Computed values

P<sub>3</sub>Cl<sub>14</sub>Br in I4/m / r2SCAN0 / calculated band gap: 3.7 eV
BiLi<sub>2</sub>TlCl<sub>6</sub> in R-3, pressurized to 2 GPa / r2SCAN / volume: 26 Å³/atom